According to r2SCAN+rVV10, ScInS₃ in Cmc2₁, No. 36 has a κ_L along the highest-κ direction at room temperature (r2SCAN, BTE) of 8.28 W m⁻¹ K⁻¹.

At the r2SCAN level, Sr₂ZrPt₇Ge₃ in I4̄m2, No. 119 shows a magnetic moment of 0.00 μ_B/atom.